With RPBE, we obtain for a sheet of HfSnSe2Te2 (-3% biaxial strain in its plane) (remark: doubtful) a workfunction of 5.02 eV.
Calculations on a sheet of CuO with MS2 yield a workfunction of 4.67 eV.
Calculations on a sheet of TiTe2 with DFT-PBE yield a workfunction of 4.87 eV.
Calculations on an isolated sheet of TaWS₄ (-1.5% biaxial strain in its plane) with DFT-PBE yield a workfunction of 5.79 eV.
Calculations on an isolated sheet of ZrVSe₃Te with DFT-PBEsol (remark: doubtful) yield a workfunction of 5.04 eV.
With DFT-PBE, we obtain for an isolated sheet of FeRhO₄ a workfunction of 7.16 eV.
Calculations on an isolated sheet of VTe₂ (+1.5% uniaxial strain in its plane, at right angles to a shortest lattice vector) with DFT (LDA) yield a workfunction of 4.94 eV.
Calculations on an isolated sheet of CuTe (+1.5% biaxial strain in its plane) with DFT-PBE yield a workfunction of 4.63 eV.
Calculations on an isolated sheet of TiWS₂Se₂ with DFT-PBEsol (remark: doubtful) yield a workfunction of 5.87 eV.
Calculations on an isolated sheet of CrBi₂S₂Te₂ with DFT-HSE06 (remark: doubtful: this k-mesh is coarse for a metal) yield a workfunction of 4.06 eV.
With DFT-PBEsol, we obtain for an isolated sheet of C (+3.2% biaxial strain in its plane) (remark: doubtful) a workfunction of 4.57 eV.
With DFT (LDA), we obtain for a sheet of SnMoTe4 a workfunction of 5.09 eV.
With PW91, we obtain for an isolated sheet of VSnSe₄ (-0.75% biaxial strain in its plane) a workfunction of 5.64 eV.
With DFT-PBEsol, we obtain for a sheet of TaS2 (+3% biaxial strain in its plane) a workfunction of 5.09 eV.
With DFT-PBE, we obtain for an isolated sheet of TaWSe₄ a workfunction of 5.29 eV.
With HSEsol, we obtain for an isolated sheet of Hf₄Se₃S₃Te₂ (remark: doubtful) a workfunction of 5.23 eV.